Calculated properties

Formula	Space group	Functional	Volume [Å3/atom]
La3Rh2PtSn3	P-62m	r2SCAN meta-GGA	23.3
ordered Sn0.75Ge0.75Si0.5C	P1	r2SCAN meta-GGA	17.0